Computed values

| crystal | symmetry | case | method | result | measured |
|---|---|---|---|---|---|
| LaYC2O6 | Cm | - | a learned potential, on a structure that the potential relaxed and DFT didn't | MLIP-relaxed volume (no DFT relaxation) 12.55 A^3/atom; MLIP formation energy (MLIP-relaxed structure, no DFT relaxation) -2.677 eV/atom; ML-potential decomposition energy (negative if stable, structure relaxed by the potential and not by DFT) 119 meV atom⁻¹ | - |
| IrCu3Al4 | Im-3m | - | DFT (r2SCAN) | mass density 7.79 g/cm³; decomposition energy (negative if stable) 59 meV atom⁻¹; cohesion energy 4.57 eV/atom; DOS(EF) 0.22 per eV per atom | - |
| Rb2MnCrO4 | I-4 | - | DFT (r2SCAN) | formation enthalpy -1.99 eV/atom | - |
| CrNbOF5 | P1 | - | r²SCAN+U | formation enthalpy -3.09 eV/atom | - |
| beta-strontium carbodiimide | - | - | r²SCAN+rVV10 | magnetic moment 0.00 Bohr magnetons per atom | - |
| Cs2Rb5Tl2Br9 | Amm2 | - | r²SCAN+rVV10 | formation enthalpy -1.69 eV/atom | - |
| K5As2O4(N3)3 | P1 | - | r²SCAN+rVV10 | mean atomic volume 17.7 A^3/atom | - |
| InGaF4 | P4/mbm | - | r²SCAN+rVV10 | theoretical Eg 3.26 eV | - |
| LuFe2HfO6 | P21 | - | r²SCAN+U | maximum local magnetic moment 3.99 μB; magnetic polarization J 0.00 T; energy change from FM to the most stable non-FM ordering -30 meV per magnetic atom | - |
| FeTaO4 | I41md | element: Fe | PBEsol+U+V (U and V by linear response) | highest PBEsol+U+V on-site magnetic moment 3.94 μB | - |
| Gd2CF2 | P-3m1 | - | r²SCAN+rVV10 | theoretical minimum vertical gap between the valence and conduction bands 1.35 eV | - |
| Cs2CdSnPo4 | I-42m | - | r²SCAN+rVV10 | formation enthalpy -0.66 eV/atom | - |
| Tm4AuN3 | Cmcm | - | DFT (r2SCAN) | formation enthalpy -1.77 eV/atom | - |
| Sc2Ti3CuSn3 | P63/mcm | - | DFT (PBE) | magnetic moment 0.00 Bohr magnetons per atom | - |
| K5Na3S4 | P-42m | - | HSEsol | mean atomic volume 28.9 A^3/atom | - |
| Np2Rh10As7 | I4/mmm | - | DFT (PBE) | mass density 10.48 g/cm³; decomposition energy (negative if stable) 24 meV atom⁻¹; cohesion energy 5.15 eV/atom; DOS(EF) 0.65 per eV per atom | - |
| BeHF | P-4 | - | DFT (r2SCAN) | formation enthalpy -1.75 eV/atom | - |
| RbBaI3 | Cmcm | - | DFT (r2SCAN) | magnetic moment 0.00 Bohr magnetons per atom | - |
| K2Sn(OH)6 | R-3 | - | DFT (PBE) | magnetic moment 0.00 Bohr magnetons per atom | - |
| Cu2ZnSnSeS3 | P1 | - | hybrid DFT (HSE06) | theoretical minimum vertical gap between the valence and conduction bands 1.29 eV; mass density 4.81 g/cm³; decomposition energy (negative if stable) 4 meV atom⁻¹ | - |
| argyrodite Li6O(PO4)Cl | - | - | DFT (r2SCAN) | mean atomic volume 10.6 A^3/atom | - |
| WFeB | Pnma | - | DFT (r2SCAN) | mass density 13.25 g/cm³; decomposition energy (negative if stable) 14 meV atom⁻¹; cohesion energy 6.58 eV/atom; DOS(EF) 0.57 per eV per atom | - |
| ScMn9Si6 | Amm2 | - | DFT (r2SCAN) | formation enthalpy -0.41 eV/atom | - |
| Fe(OH)2F | Cc | - | r²SCAN+U | formation enthalpy -1.60 eV/atom | - |
| Mg3ZnSe4 | Pm | - | HSEsol | mean atomic volume 25.0 A^3/atom | - |
| Cr3O4(OH)2 | Cm | - | DFT (r2SCAN) | mass density 4.47 g/cm³; decomposition energy (negative if stable) 25 meV atom⁻¹; cohesion energy 4.90 eV/atom; DOS(EF) 0.12 per eV per atom | - |
| GdOF (gadolinium oxide fluoride) | Pnma | - | hybrid DFT (HSE06) | theoretical minimum vertical gap between the valence and conduction bands 7.01 eV; mass density 8.18 g/cm³ | GdOF (phase not stated): density = 7.67 g/cm³ |
| Na2LuAuCl6 | P21/c | - | DFT (r2SCAN) | mean atomic volume 28.0 A^3/atom | - |
| YWB2 | Pnma | - | DFT (PBE) | magnetic moment 0.00 Bohr magnetons per atom | - |
| Rb2Cd2O3 | P21/c | - | hybrid DFT (HSE06) | theoretical minimum vertical gap between the valence and conduction bands 1.99 eV | - |
| SrB4O7 (strontium tetraborate) | Fmm2 | - | DFT (r2SCAN) | mass density 4.05 g/cm³; decomposition energy (negative if stable) 70 meV atom⁻¹; cohesion energy 6.62 eV/atom | SrB4O7 (orthorhombic, Pmn21): density = 4.01 g/cm³ (single crystal) |
| LaYCI2 | R3m | - | BEEF-vdW | magnetic moment 0.00 Bohr magnetons per atom | - |